Calculated properties

crystal & space group & system & functional & result \\
\hline
SrCaSi & F$\bar{4}$3m & - & vdW-DF-C09 & hole mass (harmonic mean over directions) 0.592 m_e \\
CaBi2O6 & P-31m & - & MACE-MPA-0 (machine-learned potential) & elastic constant C44 32.36 GPa; Poisson's ratio (Hill average) 0.306; longitudinal speed of sound in a polycrystal 4.393 km/s; transverse speed of sound in a polycrystal 2.321 km/s; elastic Debye temperature 310.5 K \\
TiPt$_2$Al & P4/mmm & (1 1 0) slab, t$_{film}$ = 4.0 Å & PBEsol & density of states within about 0.2 eV of the Fermi level 0.808 states/eV per atom \\
CdIn$_5$Al$_6$N$_{12}$ & Pmm2 & dopants on mutually distant sites & MACE-MPA-0 (machine-learned potential) & interaction energy of the pair (negative for attraction) 0.296 eV \\